Task: estimate the LAK on r2SCAN geometries result for an O atom (bonded to 4 In; 2.72 Å from the defect) at an O vacancy holding one H (charge -1; as H on metal; the missing O was bonded to 3 In; nearest metals In at 1.4 Å, In at 2.2 Å, In at 2.6 Å, In at 3.6 Å and Ga at 3.8 Å) in amorphous In-Ga-Zn-O (In:Ga:Zn = 4:1:1) (remark: such values missed their lab check; a learned potential made the glass; metals trap two of the electrons, and in HSE06 such forms are almost never as stable as charge +1; includes a lasting rearrangement of the glass).
Answer: ¹⁷O QCC (C_Q) -2.23 MHz